compound  symmetry  functional  remark  result
hexagonal InAlSe3  P61  r2SCAN+rVV10  -  ρ_calc 4.74 g cm⁻³; energy relative to the most stable decomposition products -13 meV per atom; E_coh 3.75 eV atom⁻¹
I4/mmm Ca2ZnN2(001) on P21 HfZrO4(001) [ferroelectric hafnia (100)]  -  r2SCAN+rVV10  -  work of interfacial separation 1.60 J m-2; minimum distance across the interface d_min 2.24 Å; interface dipole -2.94 eV
Si0.6La0.4O1.8/GaN  -  dielectric-dependent PBE0  a learned potential made the glass  theoretical energy gap of the insulator 7.35 eV
Ge0.875Sn0.125/Si0.34375Ge0.5625Sn0.09375 on Ge0.9Sn0.1(001)  -  HSE06 with spin–orbit coupling  -  conduction-band edge of Si0.34375Ge0.5625Sn0.09375 above that of Ge0.875Sn0.125 0.127 eV; valence-band edge of Ge0.875Sn0.125 above that of Si0.34375Ge0.5625Sn0.09375 0.234 eV; theoretical band gap of Ge0.875Sn0.125 0.280 eV; theoretical band gap of Si0.34375Ge0.5625Sn0.09375 0.641 eV
P63/mmc TaS2(0001) on Fm-3m Cu(111), fit 2  -  r2SCAN+rVV10  -  work of interfacial separation 1.63 J m-2; minimum distance across the interface d_min 2.22 Å; CPD 1.16 eV
Fm-3m Al(100) on Cmce Ba5Sb4(100)  -  r2SCAN+rVV10 with HSE06 band edges  this method failed a lab check: a barrier's change between two metals on one substrate  n-type Schottky barrier 0.210 eV; p-type Schottky barrier 0.504 eV
In0.5625Al0.4375P/Ge on MgS0.5625Se0.4375(110)  -  HSE06 with spin–orbit coupling  this method failed a lab check: barrier for electrons  conduction-band edge of Ge above that of In0.5625Al0.4375P -0.576 eV
FeAl6(001) (Cmcm) grown on InGaN2(010) (Pmc21) [wurtzite (10-10)]  -  r2SCAN+rVV10  this method failed a lab check: work of separation  work of interfacial separation 2.47 J m-2